DFT results

Crystal & Space group & Functional & Spin polarisation of a current along its best direction [%] & Largest altermagnetic splitting [eV] & Mean altermagnetic splitting [eV] & Lead of the best altermagnetic order over the best other [meV per magnetic atom] \\
\hline
Cl$_{2}$Fe$_{2}$O & I4/mmm & r2SCAN+U & 0.0 & 0.00 & 0.000 & -0.4 \\